* TlU$_2$Se$_6$ (100) (Immm, no. 71), 3.9-Å-thick slab: PBEsol+SOC (remark: doubtful) net moment 0.35 μB per atom